Task: estimate the DFT (r2SCAN) result for NaAuSn in Pnma.
Answer: bulk modulus B0 51 GPa

Task: estimate the DFT (r2SCAN) result for Ac₂Hg₅ in Cmcm.
Answer: bulk modulus B0 53 GPa

Task: estimate the DFT (r2SCAN) result for TlLa₄Se₃ in I4/mmm.
Answer: bulk modulus B0 63 GPa

Q: What does DFT (r2SCAN) give for NbSn in P2₁3?
A: The bulk modulus B0 is 141 GPa.

Q: What does DFT (r2SCAN) give for PtAs in P-3m1?
A: The bulk modulus B0 is 132 GPa.

Q: What does DFT (r2SCAN) give for PtZnGe in F-43m?
A: The bulk modulus B0 is 133 GPa.

Task: estimate the DFT (r2SCAN) result for Ca₃Al₂P₄ in C2/c.
Answer: bulk modulus B0 62 GPa

Task: estimate the DFT (r2SCAN) result for WRh5 in Cmmm.
Answer: bulk modulus B0 290 GPa

Task: estimate the r2SCAN+U result for GeVO(PO4) in P-1.
Answer: bulk modulus B0 42 GPa

Q: What does r2SCAN+rVV10 give for Ag₂CdSiTe₃Se in P1?
A: The bulk modulus B0 is 43 GPa.

Task: estimate the DFT (r2SCAN) result for SrCu₅P₃ in Cmcm.
Answer: bulk modulus B0 109 GPa

Q: What does DFT (r2SCAN) give for YHfPt6 in P4/mmm?
A: The bulk modulus B0 is 214 GPa.

Q: What does DFT (r2SCAN) give for LuAl₃C₃ in Pbca?
A: The bulk modulus B0 is 173 GPa.

Task: estimate the r2SCAN+U result for CaLaFeMoO₆ in P2₁.
Answer: bulk modulus B0 177 GPa

Task: estimate the DFT (r2SCAN) result for Mg₅CdS₆ in C2/m.
Answer: bulk modulus B0 80 GPa

Q: What does DFT (r2SCAN) give for Sc6Zr2O in P-3m1?
A: The bulk modulus B0 is 76 GPa.

Task: estimate the DFT (r2SCAN) result for Y₃Pd₂In₃ in P-62m.
Answer: bulk modulus B0 80 GPa

Task: estimate the DFT (r2SCAN) result for D019 Ti₃Ga in P6₃/mmc.
Answer: bulk modulus B0 125 GPa

Task: estimate the DFT (r2SCAN) result for CaRh₄Ge₂ in P4₂/mnm.
Answer: bulk modulus B0 166 GPa

Task: estimate the DFT (r2SCAN) result for Cu₂Ni₃Se₈ in R-3m.
Answer: bulk modulus B0 79 GPa

Task: estimate the r2SCAN+rVV10 result for Sn₄SbSe₇ in Cm.
Answer: bulk modulus B0 34 GPa

Task: estimate the r2SCAN+U result for beta-VTeO₄.
Answer: bulk modulus B0 37 GPa

Task: estimate the DFT (r2SCAN) result for Gd2Ni2In in Cmmm.
Answer: bulk modulus B0 81 GPa

Q: What does DFT (r2SCAN) give for AgScSeS in P3m1?
A: The bulk modulus B0 is 69 GPa.

Q: What does DFT (r2SCAN) give for AgCuCdGeSe4 in I-4?
A: The bulk modulus B0 is 58 GPa.

Task: estimate the DFT (r2SCAN) result for ordered ZnSe₀.₇₅S₀.₂₅ in P-43m.
Answer: bulk modulus B0 68 GPa

Q: What does r2SCAN+rVV10 give for Ti₄NbIn₃ in I4/mmm?
A: The bulk modulus B0 is 121 GPa.

Task: estimate the r2SCAN+rVV10 result for Ag₆(TeO₆)(O₂) in R-3.
Answer: bulk modulus B0 67 GPa

Q: What does DFT (r2SCAN) give for Be₂Ge₂Sb₃P in C2?
A: The bulk modulus B0 is 64 GPa.

Task: estimate the DFT (r2SCAN) result for Ga₂VO₄ in Imma.
Answer: bulk modulus B0 198 GPa

Q: What does DFT (r2SCAN) give for Sr3BiN in Pm-3m?
A: The bulk modulus B0 is 48 GPa.

Q: What does r2SCAN+rVV10 give for Ta₄N₅ in I4/m?
A: The bulk modulus B0 is 319 GPa.